First-principles data

1. orthorhombic B<sub>4</sub>Ta<sub>3</sub>Zr in No. 25: PET-OMat-S (machine-learned potential) lowest optical phonon at the zone centre (negative if imaginary) 120.4 cm⁻¹
2. monoclinic Pb<sub>7</sub>Sn<sub>3</sub> in No. 12: PET-OMat-S (machine-learned potential) lowest optical phonon at the zone centre (negative if imaginary) 23.47 cm⁻¹
3. monoclinic Ag<sub>3</sub>Pd<sub>2</sub> in No. 12: MACE-MPA-0 (machine-learned potential) lowest optical phonon at the zone centre (negative if imaginary) 102.3 cm⁻¹
4. monoclinic In2SSeTe in P21/m: rVV10 lowest optical phonon at the zone centre (negative if imaginary) -39.23 cm⁻¹